Simulation summary

GGA-PBEsol gives Al5 Fe6 Mn1 in No. 65 (-3% biaxial strain in (001), no Poisson relaxation) an average nearest-neighbor distance of 2.380 Å, a minimum first-shell distance around Mn of 2.368 Å and a longest center-to-vertex distance in the Mn coordination polyhedron of 2.381 Å.
HSE predicts that GaAl3P3As in R3m (on the lattice of GaAl3P3Sb) has an average nearest-neighbor distance of 2.436 Å and an avg. NN distance at the As site (4 neighbors) of 2.483 Å.
r²SCAN gives Ge2 Ru1 Ta2 in No. 127 (with the lattice vectors of Hf2RuGe2) an average nearest-neighbor distance of 2.584 Å and an avg. NN distance at the Ta site (15 neighbors) of 3.072 Å.
r²SCAN gives Ag6 Bi1 O8 Sb1 in No. 146 (with the lattice vectors of Ag6BiAsO8) an average nearest-neighbor distance of 2.090 Å and an avg. NN distance at the Sb site (4 neighbors) of 1.948 Å.
r²SCAN predicts that silicon diphosphate in No. 176 (remark: doubtful) has an average nearest-neighbor distance of 1.540 Å.
r²SCAN predicts that Cu1 La2 Pd2 in No. 12 (with the lattice vectors of La2Au2Cu) has an average nearest-neighbor distance of 2.812 Å and an average distance from the Pd site to the atoms in its nearest-neighbour shell of 3.121 Å.
r²SCAN predicts that Au3 Cu1 Ni2 Sn6 in No. 162 (+1% biaxial strain in (0001), no Poisson relaxation) has an average nearest-neighbor distance of 2.658 Å, a minimum first-shell distance around Au of 2.659 Å and a longest center-to-vertex distance in the Au coordination polyhedron of 2.897 Å.
HSE06+D3 predicts that ScBi3Sb2Te9 in P3m1 (+1% uniaxial strain along [11-20], other dimensions held) has an average nearest-neighbor distance of 3.015 Å, a minimum first-shell distance around Te of 2.870 Å and a longest center-to-vertex distance in the Te coordination polyhedron of 3.292 Å.
r²SCAN gives Ni2Co4Al3 in P-3m1 (on the lattice of Ti2Co4Al3) an average nearest-neighbor distance of 2.458 Å and an avg. NN distance at the Ni site (14 neighbors) of 2.718 Å.
HSE gives beta-cristobalite SiO2 in I-42d (+2.25% shear strain between [100] and [001]) an average nearest-neighbor distance of 1.609 Å, a minimum first-shell distance around Si of 1.609 Å and a longest center-to-vertex distance in the Si coordination polyhedron of 1.610 Å.
GGA-PBEsol gives Co2 Ga1 Zr1 in No. 225 (with the lattice vectors of ZrPd2Ga) an average nearest-neighbor distance of 2.757 Å and an avg. NN distance at the Co site (8 neighbors) of 2.757 Å.
r²SCAN predicts that Hf5 Zn3 in No. 123 (-3% biaxial strain in (001), no Poisson relaxation) has an average nearest-neighbor distance of 2.817 Å, a minimum first-shell distance around Zn of 2.798 Å and a longest center-to-vertex distance in the Zn coordination polyhedron of 3.132 Å.